Q: What does r2SCAN+rVV10 give for tantalum substituting for aluminum at the 180-degree domain wall on (10-10) in wurtzite AlN (zigzag IDB*, defect charge +2 e, 1 defect/185 Å² of domain wall) (remark: not checked against measurements; uncorrected for its images' field, which can attract the wall)?
A: The binding energy to the wall (positive if they attract) is 0.107 eV and the size of its energy difference between the two domains is 0.000 eV.

Task: estimate the r2SCAN on r2SCAN+rVV10 geometries result for reacted BCl3 (split into BCl2 (on Ni and Si) and Cl (on Si)) on bare (010) surface of NiSi (space group Pnma, b < a and b < c) (θ = 0.89 nm⁻²) (remark: the thin slab distorts; the surface is metastable, as it has a lower form; other products may be lower).
Answer: work function with the adsorbate 5.35 eV

Q: What does r2SCAN-D4//ωB97X-D3(BJ) give for the gas-phase dissociative ionization e⁻ + Ir(C5Me5)(CO)2 → Ir(CO)2 + C5Me5⁺ + 2 e⁻ (remark: not checked against measurements)?
A: The thermochemical threshold energy at 0 K is 10.68 eV.

Task: estimate the r2SCAN+rVV10//rev-vdW-DF2 result for an adlayer of CN on Al-terminated γ-TiAl(110) (periodic surface cell of 1.37 square nanometres) (remark: not checked against measurements; the surface itself rearranges; at best metastable in rev-vdW-DF2; may be far too high, as forms that rebuild the surface were set aside; the slab's lower magnetic state isn't used).
Answer: mean formation energy per adsorbate (14.6 per nm², against CH4(g), NH3(g) and H2(g)) 1.81 eV

Q: What does PBEsol on r2SCAN+rVV10 geometries give for SrHfO3 in its perovskite form (coherently strained (110) film, biaxial ε∥ = 0%, P-1 symmetry, referred to pseudocubic axes with b ≥ a) (remark: not checked against measurements)?
A: The mean Born effective charge of Sr along a is 2.47 e, the mean Born effective charge of Sr along b is 2.53 e, the mean Born effective charge of Sr along c is 2.53 e, the mean Born effective charge of Hf along a is 5.72 e, the mean Born effective charge of Hf along b is 5.71 e and the mean Born effective charge of Hf along c is 5.72 e.

Task: estimate the r2SCAN on HSE06 geometries result for an interstitial H atom next to an interstitial H atom in alpha-alumina in R-3c, rhombohedral (charge -1, spin 1/2, about C1 symmetry, nucleus: O with 4 Al at 1.88 to 1.98 Å and 1 H at 2.01 Å, 2.01 Å from the atom with the most spin) (remark: this charge is never the stable one; in a test radical the isotropic part was over 25% off the all-electron value).
Answer: isotropic ¹⁷O hyperfine coupling a -43.3 MHz and axial ¹⁷O hyperfine coupling b (A∥ = a + 2b) -10.3 MHz

Task: estimate the ωB97X-D3(BJ) result for gaseous GeHCl2⁻ (singlet, anion of: dichlorogermyl radical).
Answer: Ge-H distance 1.602 Å, Ge-Cl distance (center to ligand) 2.316 Å, Cl-Ge-Cl angle 99 degrees, smallest Cl-Ge-H angle 92 degrees and largest Cl-Ge-H angle 93 degrees

Q: What does r2SCAN meta-GGA give for an Ag dopant on a Ti site in rutile (titanium dioxide) (total magnetic moment 0 μB for q = +1 and 1 μB for q = 0) (remark: the same atoms are lower as another defect; depends on the cell's size)?
A: The mass-weighted displacement ΔQ between the charge states (+1/0) is 1.13 amu^½ Å and the largest displacement of an atom between the charge states (+1/0) is 0.10 Å.

Q: What does DFT-LDA give for polar orthorhombic Hf0.5Zr0.5O2 with Sn substituting for 18.8% of the cations (zero external stress, single Hf13Zr13Sn6O64 SQS cell, lowest-lying free (unconstrained) switching path found, 32-f.u. cell) (remark: not checked against measurements; the saddle is unconfirmed)?
A: The switching barrier is 37.6 meV per formula unit.

Q: What does r2SCAN+rVV10 give for Ce-doped t-ZrO2 (P42/nmc, 6.25% Ce on cation sites) (epitaxially strained to the (111) plane of the polar phase at 0% biaxial strain, in its own lowest-energy orientation, single Zr30Ce2O64 SQS)?
A: The volume per cation site is 34.07 Å³ and the mean in-plane stress (positive if tensile) is 0.5 GPa.

Q: What does r2SCAN+rVV10 give for Hf(NEt2)4 adsorbed on TiN(111), with a full layer of O in the places of the next N, and H on one O in three (coverage 0.62 per nm², reacted: HfC16H42N4 (with H2 from the surface, on O)) (remark: not checked against measurements; an idealized termination; other products may be lower)?
A: The reactive adsorption energy from the gas (negative if exothermic) is -2.74 eV.

Task: estimate the ωB97M-V//ωB97X-D3(BJ) result for the gas-phase dissociation GaCl2(NMe2)⁺ → GaCl(NMe2)⁺ + Cl (remark: not checked against measurements).
Answer: dissociation energy at 0 K 3.22 eV

Task: estimate the PBEsol ΔSCF on r2SCAN+rVV10 geometries result for a C atom (in a molecule with no bond to the surface; bonded to H, N and C; one of 2 alike) of intact adsorbed pyridine on α-cristobalite SiO2 (101) with a trimethylsiloxy grafting density of 2.4 nm⁻² and a surface OH density of 2.4 nm⁻² (θ = 0.61 nm⁻²) (remark: not checked against measurements; one of several forms of this termination).
Answer: core-level C 1s binding-energy shift (relative to C bonded to H, N and C in gaseous pyridine) -0.48 eV

Q: What does ωB97M-V//ωB97X-D3(BJ) give for gaseous MoH2F4 (name: tetrafluorodihydridomolybdenum) (remark: not checked against measurements)?
A: The vertical ionization energy is 12.05 eV, the adiabatic ionization energy (the cation is rearranged) is 8.16 eV, the vertical electron affinity is 2.82 eV, the adiabatic electron affinity is 3.43 eV and the anion vertical detachment energy is 3.94 eV.

Q: What does RPBE//rev-vdW-DF2 give for C6H6 on Mo(110) with 10.7 preadsorbed O atoms per nm² (periodic surface cell of 1.12 square nanometres) (remark: the same calculation in rev-vdW-DF2 missed its lab check on clean surfaces; the layer rearranges into a higher form than its reference, and a lower one may exist; the layer has a lower arrangement that the search missed)?
A: The adsorption energy (negative if bound) is 0.34 eV and the change in adsorption energy from the clean surface (positive if weaker) is 1.28 eV.

Q: What does HSE06 ΔSCF give for an As atom (bonded to 4 Al at 2.46 Å; 2.1 Å into the AlAs from the interface) in a stack of fully strained AlAs epilayer on GaAs(001) (remark: atoms' shifts narrowly missed their lab check; one small model of the interface; includes this model's interface dipole)?
A: The core-level As 3d binding-energy shift (relative to the mean line inside the GaAs) is -0.12 eV.

Task: estimate the LC-ωPBE-D3(BJ)/SMD//B3LYP-D4 result for Si-N bond breaking by acid hydrolysis (H3O⁺, aqueous) in the Si(NH2)3-N(CH3)SiH3 cluster model of SiCN (associative pathway, 3 additional explicit waters, etchant concentration 1 mol/L) (remark: this method missed its lab check; in ωB97M-V/SMD it lies below a neighboring minimum, so is no barrier from that side).
Answer: Gibbs energy of the fifth transition state relative to the separated reactants (H transfer, 25 °C) -69.9 kJ/mol

Q: What does r2SCAN+rVV10 give for tetragonal (P4mm) PbZr0.5Ti0.5O3(001) sandwiched between SrO-terminated SrNbO3(001) electrodes under short-circuit conditions (17 cation planes thick, ending in (Zr,Ti)O2, ordered alloy, cubic perovskite SrNbO3 strained to fit the film, abrupt single-domain model) (remark: not checked against measurements; sensitive to the k-mesh; carriers spilled into the film in r2SCAN+rVV10, so barriers and fields reflect a pinned band edge, not the interface)?
A: The electric displacement field in the film's middle is 75.4 μC/cm².

Task: estimate the r2SCAN+rVV10 result for ZnO (wurtzite) ((0001) film, εxx = εyy = -1%).
Answer: effective coordination number of Zn 4.0, mean bond length of Zn 1.960 Å, effective coordination number of O 4.0 and mean bond length of O 1.960 Å

Q: What does r2SCAN+rVV10 give for wz-AlN with Hf and compensating vacancies on 6.25% and 2.08% of the cation lattice sites, respectively (single-domain (0001) epitaxial film, -2% biaxial strain, alloy modeled by one Al44Hf3N48 SQS)?
A: The clamped-ion piezoelectric constant e33 is -0.55 C/m², the internal-strain part of the piezoelectric constant e33 is 1.84 C/m² and the clamped-ion elastic constant C33 is 494 GPa.

Task: estimate the RPBE on r2SCAN+rVV10 geometries result for one Co atom on free-standing pristine graphene sheet under 6% biaxial tension (remark: not checked against measurements).
Answer: barrier to pass through the sheet from where it lands 3.00 eV

Task: estimate the LC-ωPBE-D3(BJ)/SMD//B3LYP-D4 result for the aqueous cleavage of the Si-Si bond of Si(SiH3)2F-SiH3 (a cluster model of silicon) by F⁻ (3 further explicit waters, etchant at 1 mol/L, associative path) (remark: this method missed its lab check).
Answer: Gibbs energy barrier at 25 °C (largest rise from the reactants or any minimum reached first) 95.3 kJ/mol and log10 of the Eyring rate per bond in s⁻¹ (25 °C, 1 mol/L of etchant) -3.9

Q: What does PBEsol + Boltzmann transport give for FeB-type TiSi in Pnma (remark: the same calculation in r2SCAN missed its lab check)?
A: The phonon-limited resistivity at 295 K (along a) is 19.4 μΩ cm, the phonon-limited resistivity at 295 K (along b) is 19.6 μΩ cm, the phonon-limited resistivity at 295 K (along c) is 18.7 μΩ cm and the phonon-limited resistivity at 295 K (averaged over directions) is 19.2 μΩ cm.

Task: estimate the B2GP-PLYP-D3(BJ)//ωB97X-D3(BJ) result for gaseous (CH2SiCl2)2 (name: 1,1,3,3-tetrachloro-1,3-disilacyclobutane).
Answer: vertical ionization energy 10.22 eV, adiabatic ionization energy 9.70 eV and adiabatic electron affinity 0.56 eV